Calculated properties

Compound; Symmetry; Case; Theory; Remark; Defect formation energy [eV]
trigonal Ag8Cu; P-31m; neutral copper-on-silver antisite defect (Cu(Ag)) (next to 9 Ag and 3 Cu), Cu-rich limit, 27-atom supercell; PBEsol; -; 0.37
trigonal WMo2VSe8; P3m1; neutral tungsten interstitial (W(i)), 36-atom cell, chemical potentials of the pure elements; PET-OMat-S (machine-learned potential); doubtful: it includes the strain energy of another functional's geometry; 3.01
orthorhombic CdHg2SeTe2; Imm2; neutral tellurium monovacancy (V(Te)) (next to 2 Cd and 2 Hg), 30-atom cell, chemical potentials of the pure elements; HSE06; doubtful: it includes the strain energy of another functional's geometry; 1.99
monoclinic ordered In0.625Al0.375As; Pm; neutral arsenic monovacancy (V(As)) (site 8 of 8), 32-atom cell, chemical potentials of the pure elements; PET-OMat-S (machine-learned potential); -; 2.56
monoclinic ordered Hf0.25Zr0.5Ti0.25S2; Cm; neutral sulfur monovacancy (V(S)) (site 6 of 8), 24-atom cell, chemical potentials of the pure elements; PET-OMat-S+D3(BJ) (machine-learned potential); -; 3.65
In4Ga2P3As3; P-4m2; neutral As vacancy (next to 4 In), 24-atom cell, from the pure elements; PBEsol; -; 2.28
monoclinic In6Se3S2; C2/m; neutral sulfur interstitial (S(i)), 33-atom cell, chemical potentials of the pure elements; PBEsol; -; 0.28
rhombohedral BaCu2In; R-3m; neutral interstitial oxygen atom (O(i)), 32-atom cell, chemical potentials of the pure elements; BEEF-vdW; doubtful: it includes the strain energy of another functional's geometry; -3.72
BaAg2SiSe2Te2; C2; neutral Ba vacancy, 32-atom cell, from the pure elements; PET-OMAD-S (machine-learned potential); -; 4.81
tetragonal ScPd5In2; I4/mmm; neutral interstitial nitrogen atom (N(i)), 32-atom cell, chemical potentials of the pure elements; LDA; doubtful: it includes the strain energy of another functional's geometry; -0.24
trigonal BaPbOsO6; P312; neutral lead interstitial (Pb(i)), 27-atom cell, chemical potentials of the pure elements; HSE06; -; -0.98
tetragonal TaFe4Al3; P4/mmm; neutral tantalum-on-aluminum antisite defect (Ta(Al)) (next to 5 Al, 8 Fe and 1 Ta), 32-atom cell, chemical potentials of the pure elements; r2SCAN+rVV10; doubtful: it includes the strain energy of another functional's geometry; -0.46
tetragonal MgZr2Rh; P4mm; neutral zirconium monovacancy (V(Zr)) (4-fold site), 32-atom cell, chemical potentials of the pure elements; r2SCAN; -; 4.01
tetragonal MgTi2Rh3; P4/mmm; neutral interstitial boron atom (B(i)), 24-atom cell, chemical potentials of the pure elements; PBEsol; -; 1.57
hexagonal Bi; P6_3/mmc; neutral bismuth interstitial (Bi(i)), 32-atom cell, chemical potentials of the pure elements; MACE-MPA-0 (machine-learned potential); doubtful; 0.07
orthorhombic ordered Mg0.5Zn0.5GaAlO4; Imm2; neutral oxygen monovacancy (V(O)) (next to 2 Al, 1 Ga and 1 Mg), 28-atom cell, chemical potentials of the pure elements; WC; doubtful: it includes the strain energy of another functional's geometry; 6.01
trigonal PtPbAsO6; P312; neutral interstitial lithium atom (Li(i)), 27-atom cell, chemical potentials of the pure elements; PBEsol; -; -3.08
triclinic Li2TlMnBr6; P-1; neutral bromine monovacancy (V(Br)) (site 2 of 3), 30-atom cell, chemical potentials of the pure elements; HSE06; doubtful: it includes the strain energy of another functional's geometry; 0.45
Ba3Al5; P63/mmc; neutral Al vacancy (10-fold site), 32-atom cell, Al-rich; r2SCAN; -; 1.69
orthorhombic GaAl6P4As3; Imm2; neutral arsenic-on-phosphorus antisite defect (As(P)) (site 2 of 2), 28-atom cell, chemical potentials of the pure elements; LDA; doubtful: it includes the strain energy of another functional's geometry; 0.23
tetragonal InPO4; I4_1/amd; neutral phosphorus monovacancy (V(P)), 36-atom cell, chemical potentials of the pure elements; PBEsol; -; 11.82
Sr4MoAlO8; Cmmm; neutral Al interstitial, 28-atom cell, from the pure elements; r2SCAN; -; 1.41
monoclinic InAl5As5Sb; Cm; neutral indium interstitial (In(i)), 36-atom cell, chemical potentials of the pure elements; PET-OMat-S (machine-learned potential); -; 2.34
orthorhombic Ca2AsH; Cmcm; neutral arsenic monovacancy (V(As)), 32-atom cell, chemical potentials of the pure elements; PBEsol; -; 3.86
tetragonal La5AgS8; I-4; neutral sulfur monovacancy (V(S)) (site 2 of 2), 28-atom cell, chemical potentials of the pure elements; HSE06; -; 3.44
ZrAuGaSn; Pmmm; neutral Ga-on-Au antisite, 32-atom cell, from the pure elements; PBEsol; doubtful; 0.28
Sb2AsS2; -; neutral antimony monovacancy (V(Sb)) (3-fold site) in a sheet, 30-atom cell, chemical potentials of the pure elements; r2SCAN; -; 2.12
tetragonal Cs2IrClBr5; I4mm; neutral bromine monovacancy (V(Br)) (site 1 of 2), 36-atom cell, chemical potentials of the pure elements; r2SCAN; -; 1.41
monoclinic Rh2Ni5Al7; P2/m; neutral nickel-on-aluminum antisite defect (Ni(Al)) (site 4 of 4), 28-atom cell, chemical potentials of the pure elements; PBEsol; -; 1.57
Ca3Mg4La; P4/mmm; neutral Ca vacancy (site 1 of 2), 32-atom cell, from the pure elements; HSE06; doubtful: it includes the strain energy of another functional's geometry; 1.36
V9S8; P1; neutral V vacancy (site 9 of 9), 34-atom cell, V-rich; r2SCAN; -; 1.90
hexagonal Zr5Sn3C; P6_3/mcm; neutral zirconium monovacancy (V(Zr)) (8-fold site), 36-atom cell, chemical potentials of the pure elements; r2SCAN+SOC; doubtful: it includes the strain energy of another functional's geometry; 1.82